Simulation summary

* orthorhombic Bi2Nb3TaP2 [Pmm2]: PET-OMAD-S (machine-learned potential) volume 19.0 Å3/atom
* monoclinic Ni2Ru2GeSi3 [Pm]: PBE volume 13.3 Å3/atom
* Zr2S2SeTe [Cm]: r2SCAN+D3(BJ) volume 25.7 Å3/atom
* orthorhombic SnTiZrHfO8 [C222], superlattice, 2/2 stacking: SevenNet-l3i5+D3(BJ) (machine-learned potential) volume 13.6 Å3/atom
* trigonal GaInSb2 [P3m1], superlattice, 1/1 stacking: PET-MAD-S 1.6 (machine-learned potential) volume 32.0 Å3/atom
* SrNaIn2 [Fm-3m]: PBE volume 30.6 Å3/atom
* tetragonal RhPdCu6N2 [P4/mmm], superlattice, 1/1 stacking: MACE-MPA-0 (machine-learned potential) volume 11.6 Å3/atom
* trigonal Pb2K2PSb [P3m1]: PET-OMAD-S (machine-learned potential) volume 33.7 Å3/atom
* trigonal WMoS3Se [P3m1], superlattice, 2/2 stacking: PBE+D3(BJ) volume 17.9 Å3/atom
* Cd3ZnS2Se2 [Pm]: WC volume 25.4 Å3/atom
* tetragonal Pb2SeS [P4/mmm], superlattice, 3/3 stacking: MACE-MPA-0 (machine-learned potential) volume 28.8 Å3/atom
* tetragonal AgNaCl2 [P4/mmm], superlattice, 1/1 stacking: PBEsol volume 20.8 Å3/atom